Simulation summary

Compound	Space group	Case	Theory	Remark	Result
dehydrated amorphous SiO₂ with strained, exposed Si sites and 1.4 free OH/nm²	-	Hf atom (bonded to 3 N and 5 C, and to O of the surface) of intact adsorbed HfCp(NMe2)3, θ = 0.69 nm⁻²	PBEsol ΔSCF on r2SCAN+rVV10 geometries	not checked against measurements; one small patch, and a learned potential made the glass; the surface is metastable, as it has a lower form; partly dissociated, with a bond stretched by over 18%; less sure for a transition metal in a compound	core-level Hf 4f7/2 binding-energy shift (relative to Hf bonded to 3 N and 5 C in gaseous HfCp(NMe2)3) 1.90 eV
Pnma Rh2Si(010) under a thin melt-quenched Al2O3 layer	-	50 atoms/nm² layer, averaged over 2 samples, 80 Å² surface cell	r2SCAN + Boltzmann transport	this method missed its lab check on pure metals; a learned potential made the layer; a wider cell would probably scatter more	diffuseness 1 - p of electron scattering (share of drift momentum lost, 0 if specular) 0.671; added resistivity times thickness per surface of a thick film (averaged over current directions) 15.78 μΩ cm nm; added resistivity times thickness per surface of a thick film (current along [100]) 20.84 μΩ cm nm; added resistivity times thickness per surface of a thick film (current along [001]) 10.71 μΩ cm nm
GaInZnO₄	R3m	Pt_{In}	DFT (r2SCAN)	-	distance from the Pt atom to its nearest neighbour, O (charge +1) 2.05 Å; displacement of the Pt atom from the lattice site (charge +1) 0.01 Å; distance from the Pt atom to its nearest neighbour, O (charge 0) 2.07 Å; displacement of the Pt atom from the lattice site (charge 0) 0.01 Å
adsorbate-free Ru(0001)	-	C atom (bonded to H, 2 C and Zr; one of 5 alike) of intact adsorbed ZrCp(NMe2)3, θ = 0.99 nm⁻²	r2SCAN ΔSCF on r2SCAN+rVV10 geometries	not checked against measurements	initial-state part of the C 1s shift (relative to C bonded to H, 2 C and Zr in gaseous ZrCp(NMe2)3, after adding the adsorbate-free surface's work function) 1.99 eV
Mo(110) with 0.9×10¹⁴ F/cm² on its terrace	-	etch step *MoOF3 + *F → MoOF4(g) (the Mo is an adatom, and takes F from the terrace), surface area of 1.12 nm² per cell	r2SCAN+rVV10	not checked against measurements	reaction energy (to the adsorbed product in its lowest form found) 0.54 eV
gaseous MeCHO	-	name: acetaldehyde	ωB97M-V without VV10//ωB97X-D3(BJ)	-	dipole moment 2.86 D; mean static electronic polarizability 4.51 Å³
gas-phase reaction Hf(CH3)2Cp2 + SiF(OH)(OSiH3)2 → Hf(OSiF(OSiH3)2)(CH3)2Cp + CpH	-	second reactant: a molecular model of a silanol beside a fluoride; surface modeled: silica	r2SCAN-D4//ωB97X-D3(BJ)	not checked against measurements	reaction enthalpy at 298 K -20.1 kJ/mol
the gas-phase protolysis SiH(CH3)3 + HI → SiHI(CH3)2 + CH4	-	-	transition-state theory with Eckart tunneling on PW6B95-D3(BJ)//ωB97X-D3(BJ)	the same calculation in ωB97M-V missed its lab check on rates	log10 of the rate constant in cm³ molecule⁻¹ s⁻¹ (100 °C, high-pressure limit) -31.7; log10 of the rate constant in cm³ molecule⁻¹ s⁻¹ (200 °C, high-pressure limit) -27.7; log10 of the rate constant in cm³ molecule⁻¹ s⁻¹ (300 °C, high-pressure limit) -25.1; log10 of the rate constant in cm³ molecule⁻¹ s⁻¹ (400 °C, high-pressure limit) -23.3
Si	-	Er_{Si}, q = -1, Er relaxed off-site, no electron–phonon scattering, defect density 1e20 cm⁻³	PBEsol (partly with r2SCAN force constants) + T-matrix and Boltzmann transport	the same calculation in r2SCAN missed its lab check on dopants that give free carriers; from a small supercell, whose images affect the defect strongly; rough, as it relaxed to another structure than r2SCAN's; that move may be an artifact of one k-point; rough, as its distortion may be an artifact of one k-point	lattice thermal conductivity at 300 K (with only the defect's mass change) 54.4 W/(m K); lattice thermal conductivity at 300 K (with only the defect's force-constant change) 44.5 W/(m K)
wurtzite GaN	P63mc	vacancy of Ga next to interstitial F, charge -1, spin 1/2, about C1 symmetry, nucleus: Ga with 4 N at 1.91 to 1.96 Å, 1.91 Å from the atom with the most spin	hybrid DFT (HSE06)	the isotropic part lacks core polarization	principal ⁶⁹Ga hyperfine value (smallest in size) -99.9 MHz; principal ⁶⁹Ga hyperfine value (middle in size) -103 MHz; principal ⁶⁹Ga hyperfine value (largest in size) -103 MHz
(1̄11) face of bare monoclinic ZrO₂	-	ordered monolayer of the thiol C8H18S (R-SH → RS* + H*, R = octyl, H* on a surface anion), grafting density 4.51 molecules/nm², 2 per simulation cell	rev-vdW-DF2	not checked against measurements; protons moved, so the layer isn't quite the equation's product	reaction energy per molecule (from the uncoated surface and the gas, negative if favourable) -1.67 eV; reaction energy per area (from the uncoated surface and the gas, negative if favourable) -7.5 eV/nm²
amorphous oxide with a metal composition of In:Ga:Zn = 10:1:1	-	60 In atoms, pristine, quenched model 1	DFT (r2SCAN)	not checked against measurements; a learned potential made the glass	standard deviation over atoms of the initial-state In 1s shift 0.25 eV; lowest initial-state In 1s binding-energy shift (relative to their mean) -0.55 eV; highest initial-state In 1s binding-energy shift (relative to their mean) 0.47 eV